Calculated properties

When SiH2(NHtBu)2 adsorbed on Ru(0001), with a full layer of H in fcc hollows (coverage 0.63 per nm², reacted: SiC8H23N2 (with H from the surface, on Ru)) is calculated with rev-vdW-DF2 (remark: not checked against measurements; other products may be lower), the ΔE_ads, reactive, from the gas phase (exothermic < 0) is -0.97 eV.
We ran optB88-vdW//rev-vdW-DF2 on the reaction SiH2N(C(CH3)(NCH3))(CH3)* → Me-amd* + SiH2* on Ir(111) (Me-amd: N,N'-dimethylacetamidinate) (remark: not checked against measurements) and found that its energy of reaction with all species adsorbed separately is -0.23 eV.
We ran PBE0-D3(BJ)/SMD//B3LYP-D4 on the aqueous cleavage of the Si-O bond of Si(CH3)3-OSi(OH)3 (a cluster model of a silylated oxide or low-k film) by F⁻ (3 additional explicit water molecules, 1 M etchant, associative mechanism) (remark: this method missed its lab check; the change with temperature is unreliable) and found that its lg(k/s⁻¹) per bond from Eyring theory at 80 °C and c(etchant) = 1 mol/L is -3.5.
When a freestanding (001)-oriented tetragonal Hf0.5Zr0.5O2 (P42/nmc) thin film with a thickness of 2 cation layers (indexing cell 3.6 × 3.6 × 5.2 Å, alternate-plane Hf/Zr order, substitution per face: 2 × (2 F for one O) per 26 Å²) is calculated with r²SCAN on r²SCAN+rVV10 geometries (remark: not checked against measurements), the energy of the uncleaved crystal above the bulk monoclinic phase (space group P21/c) is 113.7 meV per cation.
When the gas-phase dissociative ionization e⁻ + Zr(MeCp)2Me → Zr(MeCp)Me⁺ + MeCp + 2 e⁻ is calculated with ωB97M-V//ωB97X-D3(BJ) (remark: not checked against measurements), the thermodynamic energy threshold E_thr at 0 K is 10.36 eV.
We ran rev-vdW-DF2 on the surface reaction H2* + Br* → HBr* + H* on the Si-terminated tetragonal MoSi2(112) surface and found that its breaking H–H bond length in the transition state is 1.03 Å, its length of the forming H-Br bond in the transition state is 1.70 Å, its magnitude of the imaginary frequency at the transition state in the rigid-slab approximation is 352 cm^-1, its q_Bader(ads) at the TS is -0.57 e and its ΔE_ZPE‡ for the forward reaction is -0.01 eV.
When an inhibitor layer of iodoethane (bound by EtI → C2H5* + I*) on amorphous HfO2 with 6.7 OH per nm² (1.19 nm² cell) is calculated with HSE06-D3(BJ)//r²SCAN+rVV10 (remark: r2SCAN+rVV10 missed its lab check on layers' densities and losses; one patch of a glass that a learned potential made), the coverage-dependent reaction energy per added molecule (0 to 0.8 molecules per nm²) is -1.66 eV, the coverage-dependent reaction energy per added molecule (0.8 to 1.7 molecules per nm²) is -1.36 eV and the coverage-dependent reaction energy per added molecule (1.7 to 2.5 molecules per nm²) is -0.29 eV.
We ran r2SCAN meta-GGA on an O atom (bonded to 2 In, 1 Ga and 1 Zn; 2.61 Å from the defect) at interstitial H (charge -1; as a hydroxyl; nearest metals In at 2.5 Å, In at 2.7 Å, Ga at 2.9 Å, In at 3.0 Å and Ga at 3.0 Å) in low-density amorphous InGaZnO4 (5.53 g/cm³) (remark: such values missed their lab check; a learned potential made the glass; it may ionize in a larger cell; metals trap two of the electrons, and in HSE06 such forms are almost never as stable as charge +1; the sign means little, as η is near 1) and found that its ¹⁷O quadrupolar coupling constant C_Q is 1.90 MHz and its asymmetry parameter of the nuclear quadrupole interaction is 0.99.
When one Rh atom on a substrate-free 1T-HfSe2 single layer with an isolated Se vacancy in the upper atomic plane of Se (adsorption site on approach from below) is calculated with r²SCAN+rVV10, the QB(Rh) is -0.68 e, the closest Rh–Se distance is 2.44 Å and the closest Rh–Hf distance is 2.62 Å.
When the band of the torsion of OH bonded to Si (one mode per cell) at the reacting site after the step O-H* + SiMe2(NMe2)2 → O-SiMe2(NMe2)* + HNMe2 on hydroxylated (101) face of α-cristobalite SiO2 with 4.9 OH nm⁻² present as single silanols (cell area 1.6 nm²) is calculated with rev-vdW-DF2 (remark: such values missed their lab check in r2SCAN+rVV10; the product may have lower forms), the ω_harm is 1049 cm^-1.
We ran ωB97M-V//ωB97X-D3(BJ) on the gas-phase dissociation GeH3(NEt2)⁺ → GeH3 + NEt2⁺ (rearranged) (remark: not checked against measurements) and found that its dissociation energy at 0 K is 0.50 eV.
When the gas-phase dissociative electron attachment e⁻ + AlCl2(OiPr) → AlCl(OiPr)⁻ + Cl is calculated with PBE0-D3(BJ)//ωB97X-D3(BJ) (remark: not checked against measurements), the thermodynamic energy threshold E_thr at 0 K is 3.03 eV.
When the band of the antisymmetric Mo-O stretch of O bonded to Mo (one mode per cell) at the reacting site after the step N-H* + MoO2Cl2 → N-MoO2Cl* + HCl on Si(100)-(2×1), with one NH2 and one H on each dimer, and every NH2 on the same side of the row (1.2 nm² cell) is calculated with DFT (PBEsol) (remark: not checked against measurements; the product may have lower forms; rough, from few k-points), the in-plane IR intensity per cell (x + y) is 210 km/mol.
We ran TASK on r²SCAN geometries on InGaZnO4:Sn (R3m, 25% substitution on the Zn site, [Sn] = 3.1×10²¹ cm⁻³) (periodically doped crystal, Ga and Zn segregated by layer, neutral dopants, cell held at the pristine r2SCAN size and shape, no spin-orbit interaction) (remark: not checked against measurements; one dopant per cell can't show mixed charge states) and found that its number of itinerant carriers in the host bands per dopant is 0.00.
We ran scalar-relativistic Hartree-Fock on a neutral Co atom interacting with a neutral Ta atom in vacuum (lowest-energy electronic solution found, vs. two non-interacting atoms) (remark: not checked against measurements; lacks spin-orbit coupling, which matters here) and found that its interaction energy ΔE_int at 1 Å is 130.9 eV, its interaction energy ΔE_int at 1.1 Å is 79.67 eV, its interaction energy ΔE_int at 1.2 Å is 49.32 eV, its interaction energy ΔE_int at 1.3 Å is 31.47 eV, its interaction energy ΔE_int at 1.4 Å is 21.02 eV and its interaction energy ΔE_int at 1.5 Å is 14.85 eV.
We ran transition-state theory on optB88-vdW//r²SCAN+rVV10 (no better than guessing on published processes) on the initial uptake of bis(cyclopentadienyl)dihydridomolybdenum with no inhibitor on pristine TiN(100) against an amorphous Al2O3 surface carrying 7.2 OH groups per nm² (precursor gas at 10 Pa) (remark: r2SCAN+rVV10 missed its lab check on sticking probabilities; first steps on ideal surfaces, not a film's selectivity; one patch of a glass that a learned potential made; the slab has a lower form; this approach missed its lab check on selectivity; uptake on TiN(100) may be too high) and found that its decimal log of the ratio of uptake rates on TiN(100) and on Al2O3 at 250 °C is 7.7 and its decimal log of the ratio of uptake rates on TiN(100) and on Al2O3 at 350 °C is 7.0.